Calculated properties

At the r²SCAN+rVV10 level, orthorhombic silver(I) bromide (space group Cmcm) shows an energy of formation of -0.4 eV per atom. Experiment gives AgBr (Fm-3m) a formation enthalpy of -100.37 kJ/mol (298 K).